Simulation summary

At the r2SCAN+rVV10 level, a surface O atom (bonded to Si, and to Zr of the adsorbate; 0.4 Å below the adsorbate-free surface's top heavy atom; one of 2 alike) beside the adsorbed product of the step O-H* + O-Zr(NEtMe)3* → (O)2Zr(NEtMe)2* + HNEtMe (earlier: Zr(NEtMe)4 binds at O-H and loses NEtMe as HNEtMe) on a-SiO₂ functionalized with OH at 4.1 groups/nm² (coverage 0.69 per nm²) (remark: one small patch, and a learned potential made the glass; the surface is metastable, as it has a lower form; the product may have lower forms) shows a bond length O-Si of 1.60 Å and a bond length O-Zr (to the adsorbate) of 2.03 Å.